Computed values

According to r2SCAN+rVV10, monoclinic C15H21NO3 [P21, no. 4] has a CBM effective mass of 3.00 m0.
According to r2SCAN+rVV10, C10H10AgF6N4PS [P21212] has an average Ag Bader charge of 0.63 e, an average C Bader charge of 0.44 e, an average P Bader charge of 4.00 e, an average N Bader charge of -1.30 e, an average H Bader charge of 0.11 e and an average S Bader charge of 0.06 e.
According to r2SCAN+rVV10, monoclinic AuVO4 [Cc, no. 9] has an average Bader volume of Au of 17.9 Å3, an average Bader volume of V of 7.8 Å3 and an average Bader volume of O of 15.7 Å3.
According to r2SCAN, tetragonal In2Te5 [I4/m, no. 87] has a r2SCAN band gap without spin-orbit coupling of 1.22 eV.